Simulation summary

At the LAK ΔSCF on r²SCAN geometries level, an In atom (with a share of the trapped electrons; neighbours O at 2.12, 2.18, 2.26 and 2.31 Å; nearest metal In at 2.84 Å; 2.08 Å from the defect) at an O vacancy (charge 0; the missing O was bonded to 2 In, 1 Ga and 1 Zn; nearest metals In at 2.0 Å, In at 2.1 Å, Ga at 2.4 Å, Zn at 2.4 Å and In at 3.2 Å) in amorphous InGaZnO4 (remark: not checked against measurements; a learned potential made the glass) shows an In 3d core-level shift (CLS) from the mean In binding energy in the pristine film of -0.41 eV.